Computed values

| compound | space group | system | functional | remark | result |
|---|---|---|---|---|---|
| an extra Ru atom in phosphosilicate glass with one P to eight Si | - | charge 0, mean over cells | r²SCAN+rVV10 on r²SCAN geometries | not checked against measurements; the glass is a bond-switching model | overall barrier to travel 10 Å from the most stable position 1.97 eV |
| reactant complex of the gas-phase oxidative addition Ir(C2H4)Cp + CH3OH → IrH(C2H4)(CH3O)Cp | - | multiplicity = 1 | ωB97M-V//ωB97X-D3(BJ) | not checked against measurements | enthalpy at 298 K with respect to the infinitely separated reactants -76.2 kJ/mol |
| HfSiO4 | I41/amd | Zn on Hf's site, in its lowest form at each charge | DD-r²SCAN | not checked against measurements | relaxation volume in charge state 0 1.9 Å3; rate of change of formation energy with (001) in-plane biaxial tensile strain at charge 0 52 meV/%; lowest slope of formation energy vs. tensile strain among defect orientations, uniaxial stress along [100], charge 0 -13 meV/%; strain derivative of the defect formation energy for uniaxial stress along [100] (tensile strain positive), charge state 0, maximum over defect orientations 62 meV/% |
| isolated P⁰–Sn⁰ atom pair | - | lowest-energy state found, μ > 0 for Sn(δ+) polarity | scalar-relativistic r²SCAN | - | dipole moment at a separation of 2 Å 2.02 D; dipole moment at a separation of 2.2 Å 1.66 D |
| clean (110) facet of W | - | reaction MoF6 → MoF6* (between the inhibitors) at a full inhibitor layer of acetylacetone (enol) (bound by Hacac → C5H7O2* + ½ H2; 2.7 per nm²), 10 Pa gas pressure, 1.48 nm² cell | transition-state theory on optB88-vdW//r²SCAN+rVV10 | not checked against measurements; each molecule is taken to wait as the bound ion; from a constrained structure, not a true saddle; the adsorbed precursor is ionized, so this holds only at about one per cell; the inhibitors move aside, over an unknown barrier; the top may be a constrained point on the way into the layer; with estimated vibrations | log10 of the first-order rate constant for reaction of the adsorbed species, in s⁻¹, at 400 °C 6.1 |
| clean Ta(110) single-crystal surface | - | ordered monolayer of the phosphonic acid C6H7O3P (R-PO(OH)2 → RPO3H* + ½ H2, R = phenyl), packing density 4.35 molecules/nm², 2 per supercell | rev-vdW-DF2 | this kind of calculation missed its lab check | monolayer thickness d between the uppermost atoms of the uncoated substrate and of the molecules, neglecting H 7.4 Å |
| one added water molecule (whole or as two hydroxyls) in amorphous Ga-Zn oxide (Ga:Zn = 5:1) | - | at a site beside a void where it rests at charge 0 as two hydroxyls, with O bonded to Ga at 1.93 Å, Ga at 2.11 Å, Ga at 2.11 Å, and O bonded to Ga at 1.93 Å, Ga at 1.97 Å, Fermi level at the conduction band minimum, against water vapour | HSE06 | a learned potential made the glass; not checked against measurements, and a related check on crystals missed; without dispersion; one site in one model | energy of formation for charge state 0 -0.49 eV |
| Ti3AlC(001)/a-HfO2/Ti3AlC(001) stack | - | Al atom (bonded to 7 Ti at 2.73 to 2.89 Å and 2 Hf at 2.76 to 3.02 Å; in the electrode's outer plane) in a stack | LAK ΔSCF on r²SCAN geometries | atoms' shifts narrowly missed their lab check; one small model of the interface; the stack's own moments are left out; the frozen core made Al's shifts 12% off in test molecules | shift in Al 2p binding energy from its average over the electrode's interior aluminum atoms -0.55 eV |
| Si | - | substitutional K impurity, μ_i = μ_i(pure element) for every species | r²SCAN with HSE06 band edges | not converged with the cell's size; not checked against measurements | defect formation enthalpy with the Fermi energy at midgap 4.72 eV; q minimizing the formation energy E_f(q) at E_F = E_g/2 above the VBM 0.00 e |
| gas-phase dissociative electron attachment e⁻ + GeMe3(OtBu) → GeMe2(OtBu) + CH3⁻ | - | - | B2GP-PLYP-D3(BJ)//ωB97X-D3(BJ) | not checked against measurements | 0 K thermochemical threshold energy 3.38 eV |
| monoclinic As2Se3 | - | Na at an interstitial site | r²SCAN+rVV10 | - | minimum Na–Se interatomic distance in charge state +1 2.79 Å |
| tetragonal PbTiO3 | P4mm | C on O's site, on the 2c site with 2 Ti neighbours at a mean 1.97 Å, in the growth that favours it most, with chemical potentials relative to the elements of 0 eV for C and -2.69 eV for O | r²SCAN with HSE06 band edges | not checked against measurements | defect formation energy ΔH_D,q (q = +4, E_F = E_V) -2.15 eV; defect formation energy ΔH_D,q (q = +3, E_F = E_V) 0.32 eV; defect formation energy ΔH_D,q (q = +2, E_F = E_V) 1.58 eV; defect formation energy ΔH_D,q (q = +1, E_F = E_V) 3.39 eV; defect formation energy ΔH_D,q (q = 0, E_F = E_V) 5.40 eV; defect formation energy ΔH_D,q (q = -1, E_F = E_V) 6.67 eV |